Calculated properties

RuRh2Ga3 [P-3m1], gold atom occupying a ruthenium lattice site (Au_Ru), x_Au = 16.7% / HSE06 hybrid DFT / electronic DOS in a window of about ±0.4 eV centered on the Fermi energy 0.153 states/eV per atom
ScURe4 [P63mc] / PBEsol+SOC (remark: doubtful) / total magnetic moment per atom 0.1 μB/atom
Pb4SnS4Se [C2/m], neutral tin on the lead site (Sn_Pb) (next to 6 S), relative to the pure elements, supercell of 30 atoms / MACE-MPA-0 (machine-learned potential) / E_f 0.3 eV
Y8SbB18 [R3m], middle pair / PET-OMat-S (machine-learned potential) / pairwise interaction energy ΔE_int (positive = repulsive) 0.336 eV
ordered Sc2Sn0.5Ge0.5S [P2/m] / MACE-MPA-0 (machine-learned potential) / cell volume per atom 20 Å3/atom
ordered Ba0.25Ca0.75ZnSn [Cm] / DFT (PBEsol) (remark: doubtful: the cell and its end members may not have kept one structure) / mixing energy relative to CaZnSn and BaZnSn in the P63mc structure 26.99 meV per atom
ordered Rb0.5Li0.5Cl [Cmcm], neutral lithium vacancy (V_Li), 48-atom host supercell / r2SCAN meta-GGA / average nearest-neighbor outward relaxation at the defect site -0.015 Å / largest atomic shift in the host crystal 0.445 Å
RbAgHgTe2 [C2/m], (100) surface, 13.7-Å-thick slab / r2SCAN meta-GGA / mean NN distance 2.953 Å / extent of the slab's atomic coordinates along the surface normal 11.20 Å / separation of the closest pair of atoms 2.761 Å
Sc2PBi [R-3m], (11-20) surface, 3.8-Å-thick slab / DFT (PBEsol) / γ_surf 1.0 J m⁻²
Ga3Al3P4As2 [Cm], neutral aluminum vacancy (V_Al) (next to 4 P), relative to the pure elements, supercell of 36 atoms / r2SCAN meta-GGA / E_f 5.2 eV
Pt3AuZn2 [P4/mmm] / PET-MAD-S 1.6 (machine-learned potential) / E_f -0.4 eV per atom
TiAu8 [I4/mmm] / r2SCAN meta-GGA / lattice constant a 8.892 Å / unit cell dimension c 3.959 Å